[r2SCAN on HSE06 geometries] C in Fd-3m, Ti on C's site, charge +1, spin 1/2, about C1 symmetry, nucleus: C with 3 C at 1.46 to 1.53 Å and 1 Ti at 1.81 Å, 1.81 Å from the atom with the most spin, the higher in isotropic coupling's size of 2 such: net spin on the atom (in its Voronoi cell) = 0.121 electrons
[hybrid DFT (HSE06)] hexagonal La2O3 in P-3m1, Zr on La's site next to interstitial O, charge 0, spin 1/2, about Cs symmetry, nucleus: La with 8 O at 2.38 to 2.98 Å, 2.98 Å from the atom with the most spin, mean of 2 alike (remark: this charge is never the stable one): net spin on the atom (in its Voronoi cell) = -0.008 electrons, net p spin on the atom (in its PAW sphere) = -0.001 electrons, net d spin on the atom (in its PAW sphere) = -0.004 electrons, net f spin on the atom (in its PAW sphere) = -0.001 electrons
[r2SCAN on HSE06 geometries] β-Ga2O3 in C2/m, Li on Ga's site next to Zr on Ga's site, charge +1, spin 1, on the Ga site with 4 O at a mean 1.84 Å and the Ga site with 6 O at a mean 2.00 Å, about C1 symmetry, nucleus: Ga with 4 O at 1.81 to 1.89 Å, 3.54 Å from the atom with the most spin: net spin on the atom (in its Voronoi cell) = -0.007 electrons
[hybrid DFT (HSE06)] HfZrO4 in Pc, Si on Hf's site next to W on Hf's site, polar orthorhombic phase, Hf and Zr in alternate (001) planes, charge +1, spin 1/2, about C1 symmetry, nucleus: W with 7 O at 1.87 to 2.36 Å, part of the defect and with the most spin: net spin on the atom (in its Voronoi cell) = 0.753 electrons, net s spin on the atom (in its PAW sphere) = 0.041 electrons, net p spin on the atom (in its PAW sphere) = 0.003 electrons, net d spin on the atom (in its PAW sphere) = 0.736 electrons
[r2SCAN on HSE06 geometries] zinc-blende SiGe in F-43m, Zn on Si's site, an ordered alloy, charge 0, spin 1, about C3v symmetry, nucleus: Si with 4 Ge at 2.40 to 2.41 Å, 2.4 Å from the atom with the most spin, mean of 6 alike (remark: probably depends on the cell's size): net spin on the atom (in its Voronoi cell) = 0.031 electrons
[PBEsol on HSE06 geometries] zinc-blende GaAs in F-43m, interstitial W, charge +2, spin 1, about C3v symmetry, nucleus: Ga with 4 As at 2.44 to 2.48 Å, 4.72 Å from the atom with the most spin, mean of 6 alike: net spin on the atom (in its Voronoi cell) = 0.006 electrons
[DD-PBE0 on HSE06 geometries] α-quartz SiO2 in P3221, P on Si's site next to Zr on Si's site, charge 0, spin 1/2, about C1 symmetry, nucleus: P with 4 O at 1.58 to 1.73 Å, part of the defect and with the most spin (remark: this charge is never the stable one): net spin on the atom (in its Voronoi cell) = 0.565 electrons
[PBEsol on HSE06 geometries] antiferrodistortive SrTiO3, cobalt dopant on a titanium site (Co_Ti), charge -2, spin 3/2, about Ci symmetry, nucleus: Co with 6 O at 2.05 Å, part of the defect and with the most spin (remark: some of the distortion may be the host's own): net spin on the atom (in its Voronoi cell) = 2.586 electrons
[hybrid DFT (HSE06)] monoclinic HfO2, sulfur–zirconium complex (S_O–Zr_Hf), charge -1, spin 1/2, on the O site with 3 Hf at a mean 2.08 Å, about C1 symmetry, nucleus: Hf with 6 O at 2.04 to 2.34 Å and 1 S at 2.37 Å, 4.47 Å from the atom with the most spin: net spin on the atom (in its Voronoi cell) = 0.004 electrons, net d spin on the atom (in its PAW sphere) = 0.002 electrons
[hybrid DFT (HSE06)] ZrSiO4 in I41/amd, lanthanum–nitrogen complex (La_Zr–N_O), charge 0, spin 1, about Cs symmetry, nucleus: Si with 3 O at 1.58 to 1.60 Å and 1 N at 1.79 Å, 1.79 Å from the atom with the most spin (remark: the ground state is unsure): net spin on the atom (in its Voronoi cell) = 0.001 electrons, net s spin on the atom (in its PAW sphere) = -0.006 electrons, net p spin on the atom (in its PAW sphere) = -0.015 electrons, net d spin on the atom (in its PAW sphere) = 0.005 electrons
[PBEsol on HSE06 geometries] C-type Y2O3, aluminum–vacancy complex (Al_Y–V_O), charge -1, spin 1/2, on the Y site with 6 O at a mean 2.28 Å, about C1 symmetry, nucleus: Y with 5 O at 2.18 to 2.34 Å, 4.12 Å from the atom with the most spin: net spin on the atom (in its Voronoi cell) = 0.183 electrons
[r2SCAN on HSE06 geometries] beta-Si3N4, hafnium–magnesium complex (Hf_Si–Mg_Si), charge -1, spin 1/2, about Cs symmetry, nucleus: Si with 4 N at 1.73 to 1.75 Å, 3.23 Å from the atom with the most spin, mean of 2 alike: net spin on the atom (in its Voronoi cell) = 0.000 electrons
[hybrid DFT (HSE06)] Ge, sulfur–silicon complex (S_Ge–Si_Ge), at the measured lattice, charge +1, spin 1/2, about Cs symmetry, nucleus: Ge with 4 Ge at 2.44 to 2.45 Å, 6.09 Å from the atom with the most spin, mean of 2 alike: net spin on the atom (in its Voronoi cell) = 0.022 electrons, net s spin on the atom (in its PAW sphere) = 0.003 electrons, net p spin on the atom (in its PAW sphere) = 0.010 electrons
[r2SCAN on HSE06 geometries] Si2N2O in Cmc21, aluminum–aluminum complex (Al_Si–Al_Si), charge 0, spin 1, about C1 symmetry, nucleus: Si with 1 O at 1.61 Å and 3 N at 1.70 to 1.76 Å, 4.35 Å from the atom with the most spin: net spin on the atom (in its Voronoi cell) = -0.007 electrons
[DD-PBE0 on HSE06 geometries] 4H-SiC, boron–beryllium complex (B_C–Be_Si), 4H polytype, charge -2, spin 1/2, on the hexagonal site of Si and the quasi-cubic site of C, about Cs symmetry, nucleus: Si with 3 C at 1.89 to 1.91 Å and 1 B at 1.91 Å, 1.91 Å from the atom with the most spin, mean of 2 alike: net spin on the atom (in its Voronoi cell) = 0.020 electrons
[r2SCAN on HSE06 geometries] Si, gold–indium complex (Au_Si–In_Si), charge +1, spin 1/2, about Cs symmetry, nucleus: Au with 3 Si at 2.40 to 2.43 Å and 1 In at 2.73 Å, part of the defect, 2.4 Å from the atom with the most spin: net spin on the atom (in its Voronoi cell) = 0.128 electrons
[r2SCAN on HSE06 geometries] monoclinic ZrO2 in P21/c, technetium dopant on a zirconium site (Tc_Zr), charge 0, spin 3/2, about C1 symmetry, nucleus: Zr with 7 O at 2.06 to 2.29 Å, 3.36 Å from the atom with the most spin: net spin on the atom (in its Voronoi cell) = 0.009 electrons
[r2SCAN on HSE06 geometries] cubic In2O3, nitrogen–zinc complex (N_O–Zn_In), charge -1, spin 1/2, on the In site with 6 O at a mean 2.19 Å, about C1 symmetry, nucleus: In with 1 N at 2.16 Å and 5 O at 2.18 to 2.24 Å, 2.16 Å from the atom with the most spin: net spin on the atom (in its Voronoi cell) = -0.005 electrons
[r2SCAN on HSE06 geometries] wurtzite GaN in P63mc, interstitial Mo, charge +1, spin 1/2, about C3v symmetry, nucleus: Mo with 6 N at 2.25 to 2.36 Å and 6 Ga at 2.30 to 2.69 Å, part of the defect and with the most spin: net spin on the atom (in its Voronoi cell) = 0.774 electrons
[r2SCAN on HSE06 geometries] zinc-blende GaP in F-43m, Cu on Ga's site, charge 0, spin 1, about C3v symmetry, nucleus: P with 4 Ga at 2.36 to 2.37 Å, 5.98 Å from the atom with the most spin, mean of 3 alike (remark: sensitive to the k-mesh): net spin on the atom (in its Voronoi cell) = 0.021 electrons
[r2SCAN on HSE06 geometries] sapphire (Al2O3), interstitial cobalt atom (Co_i), charge +2, spin 3/2, about Ci symmetry, nucleus: Co with 6 O at 1.98 to 1.99 Å and 2 Al at 2.25 Å, part of the defect and with the most spin: net spin on the atom (in its Voronoi cell) = 2.535 electrons
[DD-PBE0 on HSE06 geometries] InP, indium-on-phosphorus antisite defect (In_P), charge +2, spin 1, about C3v symmetry, nucleus: P with 4 In at 2.54 to 2.55 Å, 8.39 Å from the atom with the most spin, mean of 6 alike (remark: the ground state is unsure): net spin on the atom (in its Voronoi cell) = 0.015 electrons
[DD-PBE0 on HSE06 geometries] ZnO, silver–magnesium complex (Ag_Zn–Mg_Zn), charge 0, spin 1/2, about C1 symmetry, nucleus: Ag with 4 O at 2.08 to 2.29 Å, part of the defect and with the most spin: net spin on the atom (in its Voronoi cell) = 0.443 electrons
[DD-PBE0 on HSE06 geometries] MgO in Fm-3m, Sc on Mg's site next to a vacancy of Mg, charge +1, spin 1, about C2v symmetry, nucleus: Sc with 6 O at 2.04 to 2.18 Å, part of the defect, 4.6 Å from the atom with the most spin (remark: HSE06, which gave the structure, may spread the hole too far): net spin on the atom (in its Voronoi cell) = 0.000 electrons